Formula  System  Method  Remark  dE_f/dε for biaxial strain in the (001) plane, tension positive, q = 0 [meV/%]  Strain derivative of the defect formation energy under uniaxial tension along [100], charge state 0 [meV/%]
beta-gallium(III) oxide  Zn_Ga-Mg_Ga pair, most favourable atomic arrangement for each defect charge  DFT (r2SCAN)  the spin is unsure; the supercell may bias an open shell's anisotropy; not checked against measurements  -175  -80